First-principles data

1. GaPSe$_{4}$ in P$\bar{4}$2c, pressure: 1 GPa: HSE06+D3 computed energy band gap 2.33 eV